Computed values

compound, space group, system, theory, remark, result, observed
Mg2YPd, Cmcm, "(001) surface, 8.2 Å film", r²SCAN, -, work function 3.2 eV, -
AlGaGeO₅, "Cmc2₁, orthorhombic", -, GGA-PBEsol, -, alloy formation enthalpy from the Cmcm parent compounds Ga₂GeO₅ and Al₂GeO₅ 4.399 meV atom⁻¹, -
PdSnSe₄, "C2/m, monoclinic", "nitrogen on the selenium site (N(Se)) (next to 2 Pd and 1 Sn), 1 in every 24 substituted", r²SCAN, doubtful: it includes the strain energy of another functional's geometry, substitution energy 3.3 eV, -
Ti2PdIn, P4/mmm, "Ag substituting for Pd, 1 in 8", GGA-PBEsol, -, electronic density of states near the Fermi level (within about 0.4 eV) 1.159 states/eV per atom, -
Sr₂PdCuAs₄, "Amm2, orthorhombic", "(110) slab, thickness t = 7.9 Å", GGA-PBEsol, -, work function 3.8 eV, -
CeIrGe₃, "I4mm, tetragonal", "(100) slab, thickness t = 4.4 Å", v2-sregTM, -, calculated band gap 0.0 eV, "bulk CeIrGe3 (BaNiSn3 type, I4mm): band gap 0 eV (a metal, no gap)"
V₂Sn, "I4/mmm, tetragonal", "(110) slab, thickness t = 11.4 Å", HSE, doubtful: it includes the strain energy of another functional's geometry, surface formation energy 1.6 J/m², -
Pd₄P, "I4₁/a, tetragonal", "(001) slab, thickness t = 11.1 Å", r2SCAN+SOC, -, electronic density of states near the Fermi level (within about 0.2 eV) 0.440 states/eV per atom, -
ScZrRuGa, P4mm, "(110) surface, 11.5 Å film", vdW-DF-cx, -, electronic density of states near the Fermi level (within about 0.2 eV) 0.666 states/eV per atom, -
Lu2Ni2In, P4/mbm, "(100) surface, 7.2 Å film", HISS+SOC, doubtful: it includes the strain energy of another functional's geometry, surface formation energy 1.5 J/m², -
InAsF₆, "R3̄, rhombohedral", "(112̄0) slab, thickness t = 7.6 Å", r²SCAN, -, electron affinity 3.6 eV, -
CsFeGaF₆, "P312, trigonal", "(112̄0) slab, thickness t = 10.8 Å", GGA-PBEsol, -, magnetic moment per atom 0.4 Bohr magnetons per atom, -